{"compound": "α-quartz SiO2(0001) (9.7 geminal silanols nm⁻²)", "system": "band of the O-H stretch of hydrogen-bonded OH bonded to Si (the higher in wavenumber of 2 such; 2 modes per cell) at the reacting site before the step O-H* + HfCl4 → O-HfCl3* + HCl, 1.4 nm² surface cell", "method": "DFT-PBEsol", "remark": "not checked against measurements; rough, from few k-points", "infrared intensity (per cell, summed over both in-plane directions) [km/mol]": 1900}